Computed values

triclinic V₂MoWO₈ [P1, no. 1]
functional: DFT-PBE
formation enthalpy: -2.01 eV atom⁻¹

orthorhombic GeSc₂Se₂Te₂ [Imm2, no. 44]
functional: DFT-r2SCAN
remark: doubtful: it includes the strain energy of another functional's geometry
formation enthalpy: -1.09 eV atom⁻¹

cubic Cr₂VO₄ [Fd-3m, no. 227]
functional: PW91
formation enthalpy: -1.87 eV atom⁻¹

rhombohedral YInScAlO₆ [R3, no. 146]
functional: DFT-PBE
remark: doubtful: it includes the strain energy of another functional's geometry
formation enthalpy: -2.85 eV atom⁻¹

rhombohedral GeTi₃O₈ [R3m, no. 160]
functional: AM05
remark: doubtful: it includes the strain energy of another functional's geometry
formation enthalpy: -2.67 eV atom⁻¹

monoclinic NbMoReS₆ [Cm, no. 8]
functional: r2SCAN+D3(BJ)-ATM
formation enthalpy: -1.07 eV atom⁻¹

tetragonal Y₂ScInN₄ [I-4m2, no. 119]
functional: DFT-r2SCAN
formation enthalpy: -1.46 eV atom⁻¹

vacancy-ordered double perovskite cesium tin(IV) iodide
functional: BLYP
formation enthalpy: -0.98 eV atom⁻¹

trigonal B₆PN₅ [P31m, no. 157]
functional: DFT-PBEsol
formation enthalpy: -0.87 eV atom⁻¹

tetragonal TlAgAl₂F₈ [I4/mmm, no. 139]
functional: DFT-r2SCAN
formation enthalpy: -3.08 eV atom⁻¹

rhombohedral Fe₂Co₃PtNi₂ [R3m, no. 160]
functional: DFT-PBE
formation enthalpy: 0.04 eV atom⁻¹

trigonal Hf₂ZrS₅Se [P3m1, no. 156]
functional: MACE-MPA-0+D3(BJ) (machine-learned potential)
formation enthalpy: -1.62 eV atom⁻¹

rhombohedral WRu [R-3m, no. 166]
functional: DFT-PBEsol
formation enthalpy: 0.15 eV atom⁻¹

monoclinic Bi₂Sb₆SeSTe₁₀ [Pm, no. 6]
functional: PBE+D3
remark: doubtful: it includes the strain energy of another functional's geometry
formation enthalpy: -0.18 eV atom⁻¹

rhombohedral Lu₆AlGaO₁₂ [R-3, no. 148]
functional: DFT-PBEsol
formation enthalpy: -3.33 eV atom⁻¹

hexagonal CaNi₂Si [P6₃/mmc, no. 194]
functional: PET-OMat-S (machine-learned potential)
formation enthalpy: -0.54 eV atom⁻¹